Calculations on Au1 K1 Mg1 Se2 in Cmme with r2SCAN+rVV10 yield a field gradient Vzz (K) of 0.68 ×10²¹ V/m², a field gradient's asymmetry (K) of 0.24, a quadrupole coupling size (K) of 0.997 MHz, a highest NQR line (K) of 0.503 MHz, a field gradient Vzz (Mg) of 1.40 ×10²¹ V/m² and a field gradient's asymmetry (Mg) of 0.23.
With r2SCAN+rVV10, we obtain for C44H32O2P2 in C2 a field gradient Vzz (P) of -15.7 ×10²¹ V/m², a field gradient's asymmetry (P) of 0.88, a field gradient Vzz (O) of 16.0 ×10²¹ V/m², a field gradient's asymmetry (O) of 0.53, a quadrupole coupling size (O) of 9.92 MHz and a highest NQR line (O) of 2.83 MHz.
Calculations on ZrFePd6 in P4/mmm with r2SCAN yield a field gradient Vzz (Zr) of -0.50 ×10²¹ V/m², a field gradient's asymmetry (Zr) of 0.00, a quadrupole coupling size (Zr) of 2.14 MHz, a highest NQR line (Zr) of 0.641 MHz, a field gradient Vzz (Fe) of 0.17 ×10²¹ V/m² and a field gradient's asymmetry (Fe) of 0.00.
Calculations on C14H14CdO8 in P-1 with r2SCAN+rVV10 yield a field gradient Vzz (Cd) of -6.74 ×10²¹ V/m² and a field gradient's asymmetry (Cd) of 0.23.
Calculations on B1 Cs1 O11 P2 Zn4 in P21/m with r2SCAN yield a field gradient Vzz (Cs) of -10.5 ×10²¹ V/m², a field gradient's asymmetry (Cs) of 0.92, a quadrupole coupling size (Cs) of 0.869 MHz, a highest NQR line (Cs) of 0.169 MHz, a field gradient Vzz (B) of 2.56 ×10²¹ V/m² and a field gradient's asymmetry (B) of 0.02.
With r2SCAN+U+rVV10, we obtain for Na6MnI2Br6 in Fm-3m a field gradient Vzz (Br) of 6.71 ×10²¹ V/m², a field gradient's asymmetry (Br) of 0.00, a quadrupole coupling size (Br) of 50.1 MHz and a highest NQR line (Br) of 25.0 MHz.
With r2SCAN+rVV10, we obtain for Bi5 Ce3 Mn1 in P63/mcm a field gradient Vzz (Mn) of 0.42 ×10²¹ V/m², a field gradient's asymmetry (Mn) of 0.00, a quadrupole coupling size (Mn) of 3.35 MHz and a highest NQR line (Mn) of 1.00 MHz.
Calculations on Ca6Al2O in C2/m with r2SCAN yield a field gradient Vzz (Al) of 1.80 ×10²¹ V/m², a field gradient's asymmetry (Al) of 0.08, a quadrupole coupling size (Al) of 6.37 MHz, a highest NQR line (Al) of 1.91 MHz, a field gradient Vzz (O) of -0.88 ×10²¹ V/m² and a field gradient's asymmetry (O) of 0.14.
With r2SCAN, we obtain for Ba2 Pt4 Sn3 Zn1 in P-4m2 a field gradient Vzz (Ba) of 2.15 ×10²¹ V/m², a field gradient's asymmetry (Ba) of 0.91, a quadrupole coupling size (Ba) of 12.3 MHz, a highest NQR line (Ba) of 6.93 MHz, a field gradient Vzz (Zn) of 4.23 ×10²¹ V/m² and a field gradient's asymmetry (Zn) of 0.00.
Calculations on Br4 Mn1 Rb2 in I4/mmm with r2SCAN+U+rVV10 yield a field gradient Vzz (Rb) of -1.03 ×10²¹ V/m², a field gradient's asymmetry (Rb) of 0.00, a quadrupole coupling size (Rb) of 3.32 MHz, a highest NQR line (Rb) of 1.66 MHz, a field gradient Vzz (Mn) of -1.28 ×10²¹ V/m² and a field gradient's asymmetry (Mn) of 0.00.
Calculations on Sc3Ag2Zn7 in R-3m with r2SCAN yield a field gradient Vzz (Ag) of -2.65 ×10²¹ V/m² and a field gradient's asymmetry (Ag) of 0.00.
With r2SCAN, we obtain for Al16 Co7 Sc6 in Fm-3m a field gradient Vzz (Sc) of 4.76 ×10²¹ V/m², a field gradient's asymmetry (Sc) of 0.00, a quadrupole coupling size (Sc) of 25.3 MHz and a highest NQR line (Sc) of 5.43 MHz.
Calculations on Cd4 Cs3 F12 in Im-3m with r2SCAN yield a field gradient Vzz (Cs) of 0.96 ×10²¹ V/m², a field gradient's asymmetry (Cs) of 0.00, a quadrupole coupling size (Cs) of 0.080 MHz, a highest NQR line (Cs) of 0.017 MHz, a field gradient Vzz (Cd) of 1.06 ×10²¹ V/m² and a field gradient's asymmetry (Cd) of 0.00.
Calculations on Br4 Cs1 Pd1 Rb1 in Pmmm with r2SCAN+rVV10 yield a field gradient Vzz (Cs) of 3.47 ×10²¹ V/m², a field gradient's asymmetry (Cs) of 0.01, a quadrupole coupling size (Cs) of 0.287 MHz, a highest NQR line (Cs) of 0.062 MHz, a field gradient Vzz (Rb) of -1.83 ×10²¹ V/m² and a field gradient's asymmetry (Rb) of 0.78.
With r2SCAN, we obtain for In1 Se8 Ti5 in C2/m a field gradient Vzz (In) of 1.86 ×10²¹ V/m², a field gradient's asymmetry (In) of 0.09, a quadrupole coupling size (In) of 34.7 MHz and a highest NQR line (In) of 5.78 MHz.
With r2SCAN, we obtain for B2 Mn5 Mo1 W2 in P4/mbm a field gradient Vzz (W) of 7.19 ×10²¹ V/m², a field gradient's asymmetry (W) of 0.33, a field gradient Vzz (Mo) of -6.51 ×10²¹ V/m², a field gradient's asymmetry (Mo) of 0.05, a quadrupole coupling size (Mo) of 3.46 MHz and a highest NQR line (Mo) of 1.04 MHz.
Calculations on Al1 Au1 Ca4 in P21/m with r2SCAN yield a field gradient Vzz (Al) of 0.98 ×10²¹ V/m², a field gradient's asymmetry (Al) of 0.96, a quadrupole coupling size (Al) of 3.47 MHz and a highest NQR line (Al) of 0.923 MHz.
With r2SCAN+U, we obtain for Co1 Fe1 O4 Rh1 in P4122 a field gradient Vzz (Rh) of -0.87 ×10²¹ V/m² and a field gradient's asymmetry (Rh) of 0.41.
With r2SCAN+rVV10, we obtain for K3 Pu1 Sb2 Te6 in C2/m a field gradient Vzz (Sb) of -1.83 ×10²¹ V/m², a field gradient's asymmetry (Sb) of 0.16, a quadrupole coupling size (Sb) of 24.0 MHz and a highest NQR line (Sb) of 7.17 MHz.
With r2SCAN, we obtain for Ca1 Zn5 Zr4 in P4/mmm a field gradient Vzz (Ca) of -2.65 ×10²¹ V/m², a field gradient's asymmetry (Ca) of 0.00, a quadrupole coupling size (Ca) of 2.61 MHz and a highest NQR line (Ca) of 0.560 MHz.
Calculations on B1 Fe2 Ta1 in Cmcm with r2SCAN yield a field gradient Vzz (B) of -0.09 ×10²¹ V/m², a field gradient's asymmetry (B) of 0.97, a quadrupole coupling size (B) of 0.086 MHz and a highest NQR line (B) of 0.049 MHz.
Calculations on As1 P2 Te3 Y6 in C2/m with r2SCAN+rVV10 yield a field gradient Vzz (As) of 0.61 ×10²¹ V/m², a field gradient's asymmetry (As) of 0.18, a quadrupole coupling size (As) of 4.60 MHz, a highest NQR line (As) of 2.31 MHz, a field gradient Vzz (P) of 0.29 ×10²¹ V/m² and a field gradient's asymmetry (P) of 0.04.
With r2SCAN, we obtain for At1 Cl2 Li3 in Imm2 a field gradient Vzz (At) of -17.5 ×10²¹ V/m², a field gradient's asymmetry (At) of 0.99, a field gradient Vzz (Cl) of -1.46 ×10²¹ V/m², a field gradient's asymmetry (Cl) of 0.86, a quadrupole coupling size (Cl) of 2.88 MHz and a highest NQR line (Cl) of 1.61 MHz.
Calculations on Br6 In2 Na1 Pu1 in R3 with r2SCAN+U yield a field gradient Vzz (Na) of 0.166 ×10²¹ V/m², a field gradient's asymmetry (Na) of 0.31, a quadrupole coupling size (Na) of 0.417 MHz and a highest NQR line (Na) of 0.212 MHz.